* aqueous [Sn(C2H4O7P2)(H2O)2]²⁻, distorted seesaw, singlet, ligand bound by 2 phosphoryl O, protonated at alcohol O; ligand, in any protonation state: 1-hydroxyethane-1,1-diphosphonate: ωB97M-V/SMD//B3LYP-D4 with no outer waters E_HOMO -9.143 eV, LUMO level (possibly a diffuse orbital) 0.934 eV, solvation free energy (continuum model) -854.0 kJ mol⁻¹, dipole moment about the center of mass 17.89 D